Computed values

tetragonal ordered K₃Zn₀.₅Cd₀.₅H₅ (I-42m) was studied in PBEsol, where its polycrystalline longitudinal elastic wave velocity vl equals 3.902 km s⁻¹, its vt (polycrystal) equals 2.343 km s⁻¹ and its Debye temperature ΘD from the average sound velocity equals 297.1 K.

Within PBEsol, monoclinic Nb₂AlZrC₃ (Cm) is found to have a polycrystalline longitudinal elastic wave velocity vl of 7.273 km s⁻¹, a vt (polycrystal) of 4.109 km s⁻¹ and a Debye temperature ΘD from the average sound velocity of 584.9 K.

Within PBEsol, orthorhombic ordered Sr₀.₅Ca₀.₅Se₀.₅S₁.₅ (Aem2) is found to have a polycrystalline longitudinal elastic wave velocity vl of 5.136 km s⁻¹, a vt (polycrystal) of 2.942 km s⁻¹ and a Debye temperature ΘD from the average sound velocity of 344.6 K.

monoclinic Si₈Ge₅CSn₂ (Pm) was studied in PET-OMat-S (machine-learned potential), where its polycrystalline longitudinal elastic wave velocity vl equals 5.418 km s⁻¹, its vt (polycrystal) equals 2.995 km s⁻¹ and its Debye temperature ΘD from the average sound velocity equals 357.1 K.

cubic AlRuNbMg (F-43m) was studied in PET-MAD-S 1.6 (machine-learned potential), where its polycrystalline longitudinal elastic wave velocity vl equals 6.067 km s⁻¹, its vt (polycrystal) equals 3.136 km s⁻¹ and its Debye temperature ΘD from the average sound velocity equals 419.1 K.

orthorhombic InPt₂Pd₆ (Immm) was studied in PBEsol, where its polycrystalline longitudinal elastic wave velocity vl equals 4.556 km s⁻¹, its vt (polycrystal) equals 2.102 km s⁻¹ and its Debye temperature ΘD from the average sound velocity equals 285.5 K.

Within rigid-ion Morse (force field), rhombohedral TiBaO₃ (remark: doubtful) is found to have a polycrystalline longitudinal elastic wave velocity vl of 6.811 km s⁻¹, a vt (polycrystal) of 3.818 km s⁻¹ and a Debye temperature ΘD from the average sound velocity of 540.5 K. Measurements on TiBaO3 (P4mm) find a longitudinal speed of sound of 5.5 km/s and a transverse speed of sound of 3160 m/s, or 3.16 km/s (298 K, poled ceramic, constant D).

Sr2NiMoO6 (Fm-3m) was studied in MACE-MPA-0 (machine-learned potential), where its polycrystalline longitudinal elastic wave velocity vl equals 6.646 km s⁻¹, its vt (polycrystal) equals 3.683 km s⁻¹ and its Debye temperature ΘD from the average sound velocity equals 523.3 K.

Within vdW-DF, vacancy-ordered double perovskite TiRb₂Br₆ is found to have a polycrystalline longitudinal elastic wave velocity vl of 2.433 km s⁻¹, a vt (polycrystal) of 1.319 km s⁻¹ and a Debye temperature ΘD from the average sound velocity of 133.4 K.

cubic BeO₂ (Pa-3) was studied in PBEsol, where its polycrystalline longitudinal elastic wave velocity vl equals 11.22 km s⁻¹, its vt (polycrystal) equals 6.962 km s⁻¹ and its Debye temperature ΘD from the average sound velocity equals 1224 K.

tetragonal Cu₄Pd₃AgHf₄ (I4mm) was studied in PBEsol, where its polycrystalline longitudinal elastic wave velocity vl equals 4.381 km s⁻¹, its vt (polycrystal) equals 2.104 km s⁻¹ and its Debye temperature ΘD from the average sound velocity equals 280.8 K.

Within PBEsol, monoclinic Sc₅SiSe₂S₂ (C2/m) is found to have a polycrystalline longitudinal elastic wave velocity vl of 6.330 km s⁻¹, a vt (polycrystal) of 3.661 km s⁻¹ and a Debye temperature ΘD from the average sound velocity of 456.2 K.

Within SevenNet-0 (machine-learned potential), SrNiSi (P213) is found to have a polycrystalline longitudinal elastic wave velocity vl of 4.601 km s⁻¹, a vt (polycrystal) of 2.099 km s⁻¹ and a Debye temperature ΘD from the average sound velocity of 254.6 K.

orthorhombic ordered Hf₀.₅Ti₀.₅Ir₂Ga (Cmmm) was studied in PBEsol, where its polycrystalline longitudinal elastic wave velocity vl equals 4.918 km s⁻¹, its vt (polycrystal) equals 2.562 km s⁻¹ and its Debye temperature ΘD from the average sound velocity equals 347.8 K.

Within HSE06, tetragonal Sn₂PtIrMn₂ (P-4m2) is found to have a polycrystalline longitudinal elastic wave velocity vl of 3.906 km s⁻¹, a vt (polycrystal) of 1.704 km s⁻¹ and a Debye temperature ΘD from the average sound velocity of 210.9 K.

Within PBEsol, Nb4Co2Ag (Cmmm) is found to have a polycrystalline longitudinal elastic wave velocity vl of 6.046 km s⁻¹, a vt (polycrystal) of 3.261 km s⁻¹ and a Debye temperature ΘD from the average sound velocity of 438.2 K.